Simulation summary

r²SCAN gives the (111) surface plane of Ca2HfO4 (Pbam) a semilocal ionisation energy of 5.25 eV and a semilocal electron affinity of 0.87 eV.

r2SCAN+rVV10 gives the (101) surface plane of BrCl2In (P4_2/mnm) (atoms: as cut) a semilocal ionisation energy of 6.54 eV and a semilocal electron affinity of 4.18 eV.

r2SCAN+rVV10 gives the (001) surface plane of Ba2CCsF4N5Sr (Cmme) a semilocal ionisation energy of 1.87 eV and a semilocal electron affinity of -1.25 eV.

r2SCAN+rVV10 predicts that the (0001) surface of KNaBaBi3ReO13 (P-3) (atoms: as cut) has a semilocal ionisation energy of 9.07 eV and a semilocal electron affinity of 7.28 eV.

r2SCAN+rVV10 gives the (010) surface plane of AcGaLaN3 (C2/c) (remark: about 1.3 eV more on a face of like energy) a semilocal ionisation energy of 2.32 eV and a semilocal electron affinity of 0.25 eV.

r2SCAN+rVV10 predicts that the (0001) surface plane of ClGaMgOS (P-3m1) (remark: about 2.1 eV less on a face of like energy) has a semilocal ionisation energy of 8.50 eV and a semilocal electron affinity of 5.14 eV.

r2SCAN+rVV10 gives the (010) surface of Hg(OH)F (P212121) a semilocal ionisation energy of 6.93 eV and a semilocal electron affinity of 5.35 eV.

r2SCAN+rVV10 predicts that the (001) surface plane of FHO9Zn9 (C2) has a semilocal ionisation energy of 5.67 eV and a semilocal electron affinity of 4.38 eV.

r2SCAN+rVV10 predicts that the (010) surface of RbMo2O4F5 (Imm2) has a semilocal ionisation energy of 9.19 eV and a semilocal electron affinity of 5.81 eV.

r2SCAN+rVV10 predicts that the (001) surface of Sr2(CO3)(OH)2 (Cmcm) has a semilocal ionisation energy of 4.15 eV and a semilocal electron affinity of 0.30 eV.

r2SCAN+rVV10 predicts that the (10-11) surface plane of O6PbTi2 (P-31m) has a semilocal ionisation energy of 7.67 eV and a semilocal electron affinity of 6.15 eV.

r²SCAN gives the (100) surface plane of O5SiY2 (P2_1/c) (remark: about 0.6 eV more on a face of like energy) a semilocal ionisation energy of 6.17 eV and a semilocal electron affinity of 0.76 eV.